Calculations on a (100)-oriented Cu5Sn surface (space group Cmmm) (slab thickness = 7.6 Å) with DFT-r2SCAN yield a surface energy of 1.30 J/m2.
With DFT (LDA), we obtain for the (010) surface of CoMnS3 (space group P21/m) (9.8 Å film) (remark: doubtful: it includes the strain energy of another functional's geometry) a surface energy of 0.98 J/m2.
With DFT-HSE06, we obtain for a (11-20)-oriented C2MoTaV surface (space group R3m) (slab thickness = 6.0 Å) (remark: doubtful: it includes the strain energy of another functional's geometry) a surface energy of 3.26 J/m2.
Calculations on a (100)-oriented CaCd2Cu9 surface (space group P4/mbm) (slab thickness = 8.3 Å) with PET-OMat-S (machine-learned potential) yield a surface energy of 1.28 J/m2.
Calculations on a (110)-oriented AgMgY2 surface (space group P4/mmm) (slab thickness = 5.2 Å) with HISS (remark: doubtful: it includes the strain energy of another functional's geometry) yield a surface energy of 1.05 J/m2.
Calculations on the (0001) surface of Au2AgZn4 (space group R-3m) (20.7 Å film) with DFT-PBEsol yield a surface energy of 0.95 J/m2.
Calculations on the (100) surface of CsH2I (space group Pmmn) (10.8 Å film) with DFT (LDA) (remark: doubtful: it includes the strain energy of another functional's geometry) yield a surface energy of 0.20 J/m2.
With DFT-HSE06, we obtain for the (100) surface of perovskite SrIrO3 (space group Pnma) (11.2 Å film) (remark: doubtful: it includes the strain energy of another functional's geometry) a surface energy of 1.46 J/m2.
Calculations on the (110) surface of Hf4CoAg (space group P4/mmm) (6.7 Å film) with SevenNet-l3i5 (machine-learned potential) yield a surface energy of 1.47 J/m2.
With mBEEF, we obtain for the (100) surface of ZrIrAs (space group Imm2) (8.3 Å film) (remark: doubtful: it includes the strain energy of another functional's geometry) a surface energy of 1.81 J/m2.
With DFT-r2SCAN, we obtain for a (100)-oriented BCaRu surface (space group P4/nmm) (slab thickness = 9.9 Å) a surface energy of 1.39 J/m2.
Calculations on a (11-20)-oriented Cl6InLi2Rb surface (space group R-3) (slab thickness = 6.4 Å) with HSEsol+SOC (remark: doubtful: it includes the strain energy of another functional's geometry) yield a surface energy of 0.18 J/m2.
Calculations on a (110)-oriented MnRhTe surface (space group F-43m) (slab thickness = 8.6 Å) with HSEsol (remark: doubtful: it includes the strain energy of another functional's geometry) yield a surface energy of 1.07 J/m2.
With DFT-HSE06, we obtain for a (101)-oriented AsScY surface (space group P4/nmm) (slab thickness = 10.8 Å) (remark: doubtful: it includes the strain energy of another functional's geometry) a surface energy of 1.62 J/m2.
Calculations on the (001) surface of Cs2IrOCl5 (space group Cmcm) (17.3 Å film) with SevenNet-0 (machine-learned potential) yield a surface energy of 0.07 J/m2.
Calculations on a (110)-oriented AgMg3Sr4 surface (space group P4/mmm) (slab thickness = 11.4 Å) with PET-OMAD-S (machine-learned potential) yield a surface energy of 0.40 J/m2.
With DFT-PBEsol, we obtain for the (11-20) facet of barium metatantalate (BaTa2O6) (space group P-31m) (slab thickness = 5.3 Å) a surface energy of 0.71 J/m2.
Calculations on a (11-20)-oriented AuIn4Sb surface (space group R-3m) (slab thickness = 9.2 Å) with PET-MAD-S 1.6 (machine-learned potential) yield a surface energy of 0.51 J/m2.
Calculations on the (010) surface of MgCdSSe (space group Cm) (8.3 Å film) with r2SCAN+D4 yield a surface energy of 0.53 J/m2.
With DFT-HSE06, we obtain for a (010)-oriented AlZnZr2 surface (space group Amm2) (slab thickness = 8.4 Å) (remark: doubtful: it includes the strain energy of another functional's geometry) a surface energy of 1.85 J/m2.
With DFT-HSE06, we obtain for a (100)-oriented CuNi3 surface (space group Imm2) (slab thickness = 3.7 Å) (remark: doubtful: it includes the strain energy of another functional's geometry) a surface energy of 1.53 J/m2.
Calculations on a (11-20)-oriented CHfSZr surface (space group R3m) (slab thickness = 8.4 Å) with DFT-HSE06 (remark: doubtful: it includes the strain energy of another functional's geometry) yield a surface energy of 2.47 J/m2.
Calculations on a (001)-oriented MnNi2 surface (space group I4_1/amd) (slab thickness = 10.8 Å) with MEAM (force field) yield a surface energy of 1.79 J/m2.
Calculations on the (100) surface of Ca3Pd (space group Pnma) (7.7 Å film) with DFT-PBEsol yield a surface energy of 0.63 J/m2.
With DFT-r2SCAN, we obtain for a (11-20)-oriented AsPSc2 surface (space group P6_3/mmc) (slab thickness = 7.5 Å) a surface energy of 1.37 J/m2.
With vdW-DF-C09, we obtain for the (110) surface of MnCo4Al5 (space group P4/mmm) (8.0 Å film) (remark: doubtful: it includes the strain energy of another functional's geometry) a surface energy of 2.62 J/m2.
With DFT-PBEsol, we obtain for the (101) surface of Nb2MoGa2 (space group P4/mbm) (6.2 Å film) a surface energy of 2.45 J/m2.
With DFT-HSE06, we obtain for a (11-20)-oriented CGaV2 MAX phase surface (slab thickness = 7.3 Å) (remark: doubtful: it includes the strain energy of another functional's geometry) a surface energy of 2.81 J/m2.
Calculations on a (100)-oriented C5Ta4W surface (space group C2/m) (slab thickness = 13.5 Å) with DFT-r2SCAN yield a surface energy of 3.25 J/m2.
With PET-OMAD-S (machine-learned potential), we obtain for a (110)-oriented MoRh4Zr5 surface (space group P4/mmm) (slab thickness = 9.3 Å) a surface energy of 1.69 J/m2.
With MACE-MPA-0 (machine-learned potential), we obtain for a (100)-oriented Br3Rb2Tl surface (space group Immm) (slab thickness = 9.5 Å) a surface energy of 0.19 J/m2.
With BEEF-vdW, we obtain for the (101) surface of Zn2SiO4 (space group I-42m) (12.1 Å film) a surface energy of 0.68 J/m2.